r2SCAN+rVV10 with HSE06 band edges gives a Vac$_\text{Ta}$ center in tetragonal AgCu$_2$TaSe$_4$ [P-42m] (remark: further charges may be stable) a number of unpaired electrons per defect of charge +1 of 0.00, a number of unpaired electrons per defect of charge 0 of 1, a number of unpaired electrons per defect of charge -1 of 2, a number of unpaired electrons per defect of charge -2 of 1 and a number of unpaired electrons per defect of charge -3 of 0.00.
r2SCAN with HSE06 band edges gives a N$_\text{O}$ center in rhombohedral Ba$_2$Mg(BO$_3$)$_2$ [R-3m] a number of unpaired electrons per defect of charge +1 of 2, a number of unpaired electrons per defect of charge 0 of 1 and a number of unpaired electrons per defect of charge -1 of 0.00.
r2SCAN+rVV10 with HSE06 band edges gives a Sn$_\text{Bi}$ center in monoclinic BiIn$_2$GaS$_6$ [P2$_1$/m] a number of unpaired electrons per defect of charge +1 of 0.00, a number of unpaired electrons per defect of charge 0 of 1 and a number of unpaired electrons per defect of charge -1 of 0.00.
r2SCAN with HSE06 band edges gives a Vac$_\text{Ge}$ center in tetragonal lithium calcium germanate [I-42m] (remark: further charges may be stable) a number of unpaired electrons per defect of charge +3 of 1, a number of unpaired electrons per defect of charge +2 of 0.00, a number of unpaired electrons per defect of charge +1 of 1, a number of unpaired electrons per defect of charge 0 of 0.00, a number of unpaired electrons per defect of charge -3 of 1 and a number of unpaired electrons per defect of charge -4 of 0.00.